Computed values

Compound & Symmetry & Case & Functional & Remark & Result \\
\hline
KLaHf2O6 & P4/mmm & on the lattice of KLaTi2O6 & HSE06 & - & calculated bandgap 5.21 eV \\
Co$_3$AgCu$_3$ & I4mm & - & r²SCAN & doubtful: it includes the strain energy of another functional's geometry & formation enthalpy 0.11 eV per atom \\